Simulation summary

At the r2SCAN+rVV10 level, La-doped t-HfO2 (P42/nmc) with 6.25% cation substitution, 1.56% charge-compensating and 3.12% uncompensated O vacancies per O site (zero stress, one Hf30La2O61 special quasirandom structure (SQS)) (remark: not checked against measurements; the tetragonal cell is distorted, and is tetragonal only on average) shows a smallest of the three pseudocubic lattice parameters of 5.105 Å, an intermediate pseudocubic lattice parameter of 5.107 Å and a largest pseudocubic lattice parameter of 5.143 Å.
According to B2GP-PLYP-D3(BJ)//ωB97X-D3(BJ), the gas-phase dissociation BMe2(StBu) → BMe(StBu) + CH3 (remark: not checked against measurements) has a bond dissociation energy at 0 K of 4.09 eV.
At the transition-state theory on ωB97M-V//r2SCAN+rVV10 level, the reaction GeH4 → GeH3* + H* on amorphous HfO2 with 6.7 OH/nm² (at a gas pressure of 10 Pa, in a 1.19 nm² simulation cell) (remark: r2SCAN+rVV10 missed its lab check on sticking probabilities; one patch of a glass that a learned potential made; with estimated vibrations) shows a common logarithm of the forward reaction rate coefficient (per second, from the adsorbed state) at 250 °C of -3.1.
At the binary-encounter-Bethe (BEB) theory on Hartree-Fock orbitals with an ωB97M-V threshold level, gaseous WOCl4(NHMe2) (name: tetrachloro(dimethylamine)oxotungsten) (remark: not checked against measurements; Hartree-Fock's electronic state may differ from DFT's) shows a total ionization cross section at an incident electron energy of 12 eV of 0.150 Å², a total ionization cross section at an incident electron energy of 15 eV of 1.92 Å², a total ionization cross section at an incident electron energy of 20 eV of 7.17 Å², a total ionization cross section at an incident electron energy of 30 eV of 15.2 Å², a total ionization cross section at an incident electron energy of 50 eV of 22.2 Å² and a total ionization cross section at an incident electron energy of 70 eV of 23.9 Å².
At the DFT (PBEsol) level, H_i at the pure edge dislocation, b = (1/2)⟨110⟩, in Rh (elemental rhodium) in No. 225 (b = 1/2⟨110⟩, line direction ⟨112⟩, slip plane (111), defect spacing of 9.3 Å along the line) (remark: the same calculation in r2SCAN missed its lab check in other metals) shows a dislocation binding energy Eb (Eb > 0 means attraction) of 0.24 eV.
According to r2SCAN+rVV10, one CH4 molecule in amorphous SiO2 of low density (at one cell's lowest site, centred 3.45 Å from the nearest atom of the undisturbed glass, closest contact H to O 2.72 Å, at rest) (remark: the glass is a bond-switching model) has a 7th highest guest harmonic frequency in the frozen-host approximation of 1310 cm⁻¹, a 8th highest guest harmonic frequency in the frozen-host approximation of 1310 cm⁻¹, a 9th highest guest harmonic frequency in the frozen-host approximation of 1310 cm⁻¹, a 10th highest guest harmonic frequency in the frozen-host approximation of 160 cm⁻¹, a 11th highest guest harmonic frequency in the frozen-host approximation of 140 cm⁻¹ and a 12th highest guest harmonic frequency in the frozen-host approximation of 90 cm⁻¹.
According to r2SCAN+rVV10, single Bi adatom on a free-standing pristine 1T-PtSe2 monolayer (transition-state structure for through-plane migration across the sheet) has an out-of-plane distance from the centre plane of the sheet of 0.73 Å, a Bader charge of Bi of 1.06 e, a Hirshfeld moment on Bi of 0.04 μB, a N↑ − N↓ of 1 μB, a nearest-neighbor Bi–Se distance of 2.61 Å and a nearest-neighbor Bi–Pt distance of 2.66 Å.
According to transition-state theory on r2SCAN+rVV10, the reaction N2H4(g) → N2H3* + H* (dissociative adsorption; N2H3 goes to the Ga atom and H to the N atom) at two bonded surface atoms (bare Ga and bare N) on bare GaN(10-10) surface (cell cross-section 1.32 nm² parallel to the surface) (remark: this method missed its lab check on barriers) has a log10(k/s⁻¹) from the adsorbed state at 700 °C of 10.3, a log10(k/s⁻¹) from the adsorbed state at 900 °C of 10.8 and a log10(k/s⁻¹) from the adsorbed state at 1100 °C of 11.2.
According to harmonic transition-state theory on RPBE//rev-vdW-DF2, the reaction CHCHCHCHCH* → CHCHCCHCH* + H* on Si-terminated C49-TiSi2(021) (axes a < c < b) (remark: the barrier may be too low, as DFT didn't follow the whole path) has a log10 k_fwd (s⁻¹) at 200 °C of 10.4, a log10 k_fwd (s⁻¹) at 300 °C of 10.9, a log10 k_fwd (s⁻¹) at 400 °C of 11.2 and a log10 of the reverse rate coefficient in s⁻¹ per surface site at 300 °C, for unit coverages of the reacting species of 2.3.
According to r2SCAN meta-GGA, Ti solute at the Σ19(116)[1-10] symmetric tilt GB in bcc Mo (substituted for Mo, areal solute concentration 1.63 atoms/nm²) has a nearest-neighbor Ti-Mo distance (shortest) of 2.61 Å, a Bader charge of the Ti solute of 1.26 e and a solute-induced expansion normal to the boundary (relative to the clean boundary) of -0.01 Å.
According to r2SCAN meta-GGA, Pd5TlP in No. 123 (relaxed using the r2SCAN functional) has a specific Sharvin conductance, (001) plane of 0.284 ×10¹⁵ S/m², a specific Sharvin conductance, (100) plane of 0.194 ×10¹⁵ S/m², a specific Sharvin conductance, (110) plane of 0.210 ×10¹⁵ S/m², a specific Sharvin conductance, (101) plane of 0.220 ×10¹⁵ S/m² and a specific Sharvin conductance, (111) plane of 0.220 ×10¹⁵ S/m².
According to HSE06 on r2SCAN geometries, a Zn atom (bonded to 4 O; 3.73 Å from the defect) at an O vacancy holding two H (charge 0; as two H on metals; the missing O was bonded to 3 In; nearest metals In at 2.0 Å, In at 2.3 Å, In at 2.8 Å, Zn at 3.5 Å and Zn at 3.6 Å) in amorphous In-Zn oxide (In:Zn = 1:5) (remark: such values missed their lab check; a learned potential made the glass) has a C_Q(⁶⁷Zn) of -18.2 MHz.
According to r2SCAN meta-GGA, an In atom (bonded to 6 O; 3.85 Å from the defect) at interstitial H (charge +1; as a hydroxyl; nearest metals Zn at 2.6 Å, Ga at 2.7 Å, In at 2.7 Å, Zn at 2.7 Å and Zn at 2.8 Å) in a-InGaZnO4 obtained at a quenching rate of 270 K ps⁻¹ (remark: such values missed their lab check, which had only other elements; a learned potential made the glass; the sign means little, as η is near 1) has a C_Q (e²qQ/h) of ¹¹⁵In of 148 MHz and an EFG asymmetry parameter η of 0.98.
According to r2SCAN+rVV10, the reaction SiHCl(g) → SiHCl* (addition to dangling bonds; the Si atom bridges the two sites) at the two atoms of the upper terrace's last dimer (bare Si and bare Si) on otherwise hydrogen-covered silicon (001)-(2×1) surface with SB steps in the rebonded configuration (cell cross-section 4.73 nm² parallel to the surface) (remark: not checked against measurements) has an E_rxn (product vs. separated reactants) of -3.39 eV.
According to PBE0-D3(BJ)//ωB97X-D3(BJ), the gas-phase association complex of MoOCl4 and cyclo-(OSiH2OSiH2) preceding formation of MoO(OSiH2OSiH2Cl)Cl3 (singlet; second reactant: a molecular model of a siloxane ring of two Si; surface modeled: silica) (remark: not checked against measurements) has a relative enthalpy at 298 K (vs. separated reactants) of -73.7 kJ mol⁻¹.
According to optB88-vdW//rev-vdW-DF2, the reaction CH2C(CH2)N* → CH2C(CH)N* + H* on Al-terminated θ-CuAl2(001) (remark: the same calculation in rev-vdW-DF2 missed its lab check; the surface itself rearranges) has an activation barrier relative to the adsorbed reactant of 1.98 eV.
At the optB88-vdW//rev-vdW-DF2 level, SiH4 adsorbed on the Co/Si-terminated CoSi(100) surface (remark: the same calculation in rev-vdW-DF2 missed its lab check) shows an energy of adsorption (negative = exothermic) of -0.95 eV.
At the HSE06+rVV10 on r2SCAN+rVV10 geometries level, one V atom on free-standing monolayer 1H-WS2 with one W vacancy (remark: the same calculation in r2SCAN+rVV10 missed its lab check) shows an E_sheet + E_free atom − E_sheet+atom at the most stable site of 11.63 eV, a saddle-point energy for permeation relative to the free atom of -5.64 eV, an energy relative to an adatom on the pristine sheet at its deepest site of -10.11 eV and a saddle-point energy for permeation through the sheet, relative to an adatom on the pristine sheet of -4.12 eV.
At the PBEsol on HSE06 geometries level, the N_Al defect in wurtzite aluminium nitride (charge -3, spin 1/2, about C1 symmetry, nucleus: Al with 4 N at 1.83 to 1.90 Å, 3.64 Å from the atom with the most spin) shows a ²⁷Al CQ of -3.80 MHz and a local spin population from Voronoi analysis of 0.003 electrons.
According to LAK on r2SCAN geometries, an O atom (bonded to 2 In and 1 Ga; 3.86 Å from the defect) at interstitial H (charge -1; as a hydroxyl; nearest metals In at 2.6 Å, In at 2.6 Å, In at 2.8 Å, Zn at 3.1 Å and In at 3.2 Å) in amorphous oxide with a metal composition of In:Ga:Zn = 2:2:1 (remark: such values missed their lab check; a learned potential made the glass; metals trap two of the electrons, and in HSE06 such forms are almost never as stable as charge +1; includes a lasting rearrangement of the glass; the sign means little, as η is near 1) has a NQCC C_Q for ¹⁷O of -3.50 MHz.
At the ωB97X-D3(BJ) level, gaseous TaH2Cl⁻ (quartet, anion of: chlorodihydridotantalum) (remark: a ground state's spin is unsure) shows a ZPE of 0.279 eV.
At the r2SCAN+rVV10 level, one NH3 molecule in porous methylated silica glass (SiCOH) containing two CH3 groups per three Si (modeled by Si27C18O45H54) (diffusion bottleneck in a single cell, its center 2.45 Å from the closest atom of the guest-free glass, closest contact d(H···H) = 2.29 Å) (remark: the glass is a bond-switching model; the top is approximate, as no saddle converged) shows a jump distance of 6.1 Å, a net displacement of the most displaced host atom in the barrier-crossing event of 0.2 Å, a hopping barrier for that one jump from its shallower minimum, using coarser settings of 0.01 eV and an activation energy for that single hop out of the deeper well (coarser computational settings) of 0.19 eV.
At the HSE06 hybrid DFT level, the Ta_Mo defect in 2H-moly disulfide in No. 194 (atoms exchanged with reservoirs of the pure elements) (remark: a hybrid suits this metal reservoir poorly; not checked against measurements) shows an energy of defect formation with the Fermi level at the gap centre of -1.31 eV, a q minimizing the formation energy E_f(q) at EF = Eg/2 above the VBM of -1 e, a ΔEf(q = 0) with the Fermi energy at the VBM of -0.71 eV and a ΔEf(q = -1) with the Fermi energy at the VBM of -0.59 eV.
According to RPBE, an individual F atom on the (0001) surface of Co has a shortest interatomic distance to Co at the top of the lowest hopping barrier of 2.03 Å, an adatom height at the transition state of the easiest hop, relative to the clean surface's outermost atom of 1.64 Å, a net Bader charge at the saddle point of the lowest-energy hopping path of -0.69 e and an abs(μ_spin) on the adatom (Hirshfeld, easiest-hop saddle) of 0.10 μB.
According to ωB97M-V//ωB97X-D3(BJ), gaseous AsH(NMe2) (name: (dimethylamido)hydridoarsenic) has an As-centred 4p character of the orbital holding the additional electron in the structurally relaxed anion of 96 % and an rms radius of the anion orbital holding the extra electron after geometry relaxation of 1.8 Å.
According to HSE06 on r2SCAN geometries, a Ga atom (neighbours O at 1.82, 1.83 and 1.88 Å; nearest metal Ga at 3.03 Å; 1.87 Å from the defect) with the most spin in its sphere at an O vacancy (charge +1; the missing O was bonded to 2 In and 1 Ga; nearest metals Ga at 1.9 Å, In at 2.1 Å, In at 2.4 Å, Ga at 3.0 Å and Ga at 3.4 Å) in non-crystalline In-Ga oxide of metal composition In:Ga = 1:2 (remark: a learned potential made the glass; this form is never the stable one in HSE06) has a local s spin magnetization inside the PAW sphere of 0.050 electrons, an atomic p spin population (PAW sphere) of 0.069 electrons and a d-projected spin population within the atomic PAW sphere of 0.014 electrons.
According to ωB97M-V//ωB97X-D3(BJ), the CBr2 + F⁺ dissociation channel of isolated CFBr2⁺ (remark: not checked against measurements) has an energy change on dissociation at 0 K of 13.74 eV.
At the detailed balance with unit sticking on RPBE//rev-vdW-DF2 level, surface-bound AlBr3 on aluminum-terminated Al3Ta(110) (remark: the same calculation in rev-vdW-DF2 missed its lab check on binding energies) shows a log10 of the desorption rate constant in s⁻¹ at 200 °C of 1.9, a log10 of the desorption rate constant in s⁻¹ at 300 °C of 4.4 and a log10 of the desorption rate constant in s⁻¹ at 400 °C of 6.2.
At the ωB97M-V without VV10//ωB97X-D3(BJ) level, gaseous cyclohexene shows a molecular dipole moment of 0.35 D and an electronic contribution to the mean static polarizability of 10.6 Å³.
According to RPBE, Rh self-diffusion along the coincidence interface of Rh(111) with Si-terminated 3C-SiC(111) (domain-matched at 4:3 surface unit cells, 30° twist, SiC carrying strains of 0.7% and 0.7%) (remark: the same calculation in r2SCAN missed its lab check; an idealized interface; may depend on the cell's width) has a diffusion activation energy along [-101], including any defect formation of 2.85 eV and a diffusion activation energy along [1-21], including any defect formation of 2.85 eV.
At the HISS level, an N vacancy near the Si3N4-on-Si(001) interface after S addition to the defect (0.1 Å from interface 1 on the Si side) (remark: one site in one model; not checked against measurements) shows a passivation reaction energy (negative if exothermic) exchanging atoms with orthorhombic S8 (Fermi level at mid-gap of Si) of -3.55 eV and a passivation reaction energy (negative if exothermic) from H2S, releasing H2 (Fermi level at mid-gap of Si) of -3.05 eV.
According to r2SCAN+rVV10, La-Nb co-doped m-ZrO2 (P21/c), 3.12 cat% La and 3.12 cat% Nb (zero stress, one Zr30LaNbO64 special quasirandom structure (SQS)) (remark: not checked against measurements) has a smallest of the three pseudocubic lattice parameters of 5.140 Å, an intermediate pseudocubic lattice parameter of 5.247 Å and a largest pseudocubic lattice parameter of 5.287 Å.